Formula, Case, Theory, Remark, net unpaired spin on all arsenic atoms combined [electrons], net unpaired spin on all fluorine atoms combined [electrons], net unpaired spin on all gallium atoms combined [electrons]
zincblende gallium(III) arsenide, "fluorine substitutional on arsenic (F_As), charge state +1, total spin 1/2, point group approx. Cs", DD-PBE0 on HSE06 geometries, this charge is never the stable one, 0.30, 0.08, 0.62